Computed values

Hf3SnO8 (Pmm2), -2% uniaxial strain along [100]
functional: PBEsol
directionally averaged hole effective mass (harmonic mean): 1.380 m_0

Ho3Cr6NiC2 (Ama2)
functional: PBE
ΔEf: 0.06 eV atom⁻¹